Calculated properties

compound; space group; theory; Bader partial charge averaged over La sites [e]; Bader partial charge averaged over Pt sites [e]; Bader partial charge averaged over Si sites [e]
La3Pt7Si4; No. 12; DFT-r2SCAN; 1.62; -1.03; 0.58